{"compound": "F8 In1 Na5", "space_group": "R-3m", "method": "PBEsol", "volume [Å³/atom]": 15}